{"compound": "CH2F2 adsorbed on a bare CoSi2(111) slab with a Si-Co-Si surface trilayer", "system": "coverage 0.91 per nm², intact", "method": "r2SCAN+rVV10", "minimum non-bonding separation of adsorbate F from surface Si [Å]": 3.45, "largest change in d(C–F) from the free to the adsorbed molecule [Å]": 0.003, "largest change in d(C–H) from the free to the adsorbed molecule [Å]": 0.001}